| Compound | Space group | System | Theory | Remark | Result |
|---|---|---|---|---|---|
| Ti3Mo2Zn intermetallic | P4/mmm | (101) surface plane, film thickness 9.0 Å | HSE06 | doubtful: it includes the strain energy of another functional's geometry | surface energy σ 2.3 J m⁻² |
| ordered Sc0.5In0.5N | R3m | C at the N position (C_N) (site 2 of 8), substitution level 1/24 | r2SCAN+D3(BJ)-ATM | - | substitution energy 4.2 eV |
| HfAg | - | (001) film, about 13 Å thick, with Zr for the outermost Hf | v2-sregTM | - | near-Fermi-level density of states (DOS, window half-width ≈ 0.2 eV) 1.012 states/eV per atom |
| CrVP2O8F2 | P-1 | - | PBEsol+DMFT | - | long-time d-shell moment in the paramagnet (maximum over sites) 2.902 μ_B; largest instantaneous d-shell magnetic moment 3.057 μ_B |
| LaNiCu2 | P-1 | (110) surface, 12.1 Å film | HSE06 | doubtful: it includes the strain energy of another functional's geometry | surface energy σ 1.1 J m⁻² |
| CsAgO | I4/mmm | - | LDA | - | calculated largest energy gap near the Fermi level 1.339 eV; calculated energy separation between the highest filled and lowest empty states 1.339 eV |
| La3Ru2Sn7 intermetallic | P2/m | In at the Sn position (In_Sn) (site 3 of 4), substitution level 1/14 | r2SCAN | - | substitution energy 0.2 eV |
| calcium manganese tin selenide (Ca2MnSnSe4) | P2/m | neutral Se vacancy (V_Se) (next to 3 Ca, 2 Mn and 1 Sn), 32-atom simulation cell | r2SCAN+rVV10 | - | total spin magnetic moment of the cell 20 μ_B; maximum site-projected spin moment 4.619 μ_B |